{"formula": "reaction 3 Rh(CH2CHCH2)(CO)2(g) + 4/3 Si3H8(g) → Rh3Si4(s) + 3 CH3CHCH2(g) + 6 CO(g) + 23/6 H2(g)", "xc": "CCSD(T) with measured sublimation enthalpies and rev-vdW-DF2's formation energy of the solid", "reaction enthalpy at 298 K [eV]": -6.52}
{"formula": "H dissociation step SiH3N(C(CH3)(NCH(CH3)2))(CH(CH3)2)(ad) → SiH2N(C(CH3)(NCH(CH3)2))(CH(CH3)2)(ad) + H(ad) on the Ni/Si-terminated NiSi(111) slab", "xc": "harmonic transition-state theory on optB88-vdW//rev-vdW-DF2", "remark": "the same calculation in rev-vdW-DF2 missed its lab check on barriers", "log10 of the forward rate constant in s⁻¹ (200 °C)": 9.6, "log10 of the forward rate constant in s⁻¹ (300 °C)": 10.1, "log10 of the forward rate constant in s⁻¹ (400 °C)": 10.5, "log10 of the backward rate constant in s⁻¹ (300 °C, per site at unit coverages)": -2.1, "log10 of the reaction probability per collision from the gas (300 °C)": 0.0}